Task: estimate the r²SCAN+rVV10 result for a slab model of the orthorhombic Pca21 ZrO₂ (001) surface (free-standing, 8 cation layers) (bulk polarization along c, both surfaces with 2 H₂O adsorbed apiece per 27 Å² cell, surface polarity assigned as cleaved) (remark: not checked against measurements; the film left that phase as it relaxed, and what it became depends on the search).
Answer: average cation Bader charge in cation layer 1 (counted from the positive polar surface) 2.70 e, average cation Bader charge in cation layer 2 (counted from the positive polar surface) 2.68 e, average cation Bader charge in cation layer 3 (counted from the positive polar surface) 2.67 e, average cation Bader charge in cation layer 4 (counted from the positive polar surface) 2.67 e, average cation Bader charge in cation layer 5 (counted from the positive polar surface) 2.67 e and average cation Bader charge in cation layer 6 (counted from the positive polar surface) 2.67 e

Q: What does r²SCAN+rVV10 give for a free-standing (110) film of 7 cation layers cut from polar orthorhombic (Pca21) HfO2 (polar axis c, bare) (remark: not checked against measurements)?
A: The average cation Bader charge in cation layer 1 (counted from the surface with the higher vacuum level) is 2.58 e, the average cation Bader charge in cation layer 2 (counted from the surface with the higher vacuum level) is 2.65 e, the average cation Bader charge in cation layer 3 (counted from the surface with the higher vacuum level) is 2.66 e, the average cation Bader charge in cation layer 4 (counted from the surface with the higher vacuum level) is 2.66 e, the average cation Bader charge in cation layer 5 (counted from the surface with the higher vacuum level) is 2.66 e and the average cation Bader charge in cation layer 6 (counted from the surface with the higher vacuum level) is 2.65 e.

Q: What does r²SCAN+rVV10 give for a (0001)-cut slab of B4 (wurtzite, P63mc) AlN with 10 cationic layers and vacuum on both sides (pristine surface) (remark: not checked against measurements)?
A: The average cation Bader charge in cation layer 1 (counted from the positive polar surface) is 2.04 e, the average cation Bader charge in cation layer 2 (counted from the positive polar surface) is 2.42 e, the average cation Bader charge in cation layer 3 (counted from the positive polar surface) is 2.42 e, the average cation Bader charge in cation layer 4 (counted from the positive polar surface) is 2.42 e, the average cation Bader charge in cation layer 5 (counted from the positive polar surface) is 2.42 e and the average cation Bader charge in cation layer 6 (counted from the positive polar surface) is 2.42 e.

Q: What does r²SCAN+rVV10 give for a slab model of the orthorhombic Pca21 Hf₀.₅Zr₀.₅O₂ (011) surface (free-standing, 12 cation layers) (polar axis along c, alternating Hf and Zr planes, clean surfaces labeled by the as-cut polarization) (remark: not checked against measurements; the film left that phase as it relaxed, and what it became depends on the search)?
A: The average cation Bader charge in cation layer 1 (counted from the positive polar surface) is 2.61 e, the average cation Bader charge in cation layer 2 (counted from the positive polar surface) is 2.64 e, the average cation Bader charge in cation layer 3 (counted from the positive polar surface) is 2.65 e, the average cation Bader charge in cation layer 4 (counted from the positive polar surface) is 2.66 e, the average cation Bader charge in cation layer 5 (counted from the positive polar surface) is 2.66 e and the average cation Bader charge in cation layer 6 (counted from the positive polar surface) is 2.66 e.

Task: estimate the r²SCAN+rVV10 result for a free-standing (110) film of 4 cation layers cut from rutile (P42/mnm) TiO2 (2×1 cell, with 2 × (O added as a peroxide) on each face per 38 Å² cell) (remark: not checked against measurements).
Answer: mean cation Bader charge Q_B in cation layer 1 from the surface, averaged over the upper and lower faces 2.29 e and mean cation Bader charge Q_B in cation layer 2 from the surface, averaged over the upper and lower faces 2.36 e

Q: What does r²SCAN+rVV10 give for a (101̄0)-cut slab of B4 (wurtzite, P63mc) GaN with 3 cationic layers and vacuum on both sides (pristine surface) (remark: not checked against measurements)?
A: The mean cation Bader charge Q_B in cation layer 1 from the surface, averaged over the upper and lower faces is 1.58 e and the mean cation Bader charge Q_B in cation layer 2 from the surface, averaged over the upper and lower faces is 1.60 e.

Task: estimate the r²SCAN+rVV10 result for a free-standing (100) film of 10 cation layers cut from rutile (P42/mnm) SnO2 (bare) (remark: not checked against measurements).
Answer: mean cation Bader charge Q_B in cation layer 1 from the surface, averaged over the upper and lower faces 2.45 e, mean cation Bader charge Q_B in cation layer 2 from the surface, averaged over the upper and lower faces 2.59 e, mean cation Bader charge Q_B in cation layer 3 from the surface, averaged over the upper and lower faces 2.60 e, mean cation Bader charge Q_B in cation layer 4 from the surface, averaged over the upper and lower faces 2.60 e and mean cation Bader charge Q_B in cation layer 5 from the surface, averaged over the upper and lower faces 2.60 e

Q: What does r²SCAN+rVV10 give for a free-standing (100) film of 5 cation layers cut from body-centred tetragonal (P42/mnm) ZnO (5.5 x 5.5 x 3.3 Å reference cell for hkl, uncovered surfaces) (remark: not checked against measurements)?
A: The mean cation Bader charge Q_B in cation layer 1 from the surface, averaged over the upper and lower faces is 1.25 e, the mean cation Bader charge Q_B in cation layer 2 from the surface, averaged over the upper and lower faces is 1.26 e and the mean cation Bader charge Q_B in cation layer 3 from the surface, averaged over the upper and lower faces is 1.27 e.

Task: estimate the r²SCAN+rVV10 result for a free-standing (10-10) film of 12 cation layers cut from α (corundum, R-3c) Al2O3 (indexed on a 4.8 × 4.8 × 13.0 Å cell, with 2 × (O replaced by 2 F) on each face per 62 Å² cell) (remark: not checked against measurements).
Answer: average cation Bader charge in cation layer 1 (counted from the surface with the higher vacuum level) 2.51 e, average cation Bader charge in cation layer 2 (counted from the surface with the higher vacuum level) 2.51 e, average cation Bader charge in cation layer 3 (counted from the surface with the higher vacuum level) 2.52 e, average cation Bader charge in cation layer 4 (counted from the surface with the higher vacuum level) 2.52 e, average cation Bader charge in cation layer 5 (counted from the surface with the higher vacuum level) 2.52 e and average cation Bader charge in cation layer 6 (counted from the surface with the higher vacuum level) 2.52 e